Calculated properties

DFT-r2SCAN predicts that LuAgSe2 (R-3m) has an E_f of -1.33 eV atom⁻¹.
HSEsol predicts that trigonal Ag₃SrBa₂P₃ (P3m1, trigonal) has an E_f of -0.86 eV atom⁻¹.
DFT-PBE predicts that hexagonal PdMgLa (P6̄2m, hexagonal) has a bulk modulus K of 60 GPa.
DFT-r2SCAN predicts that orthorhombic Co₄Sc₃Ge₄ (Immm, orthorhombic) has an average volume per atom of 15.2 Å3/atom.